At the SCAN level, TiAg2Cu2Te4 (space group C2, no. 5) (remark: doubtful: it includes the strain energy of another functional's geometry) shows an energy of mixing from Cu4TiTe4 and Ag4TiTe4 in the I-42m structure of 1.227 meV/atom.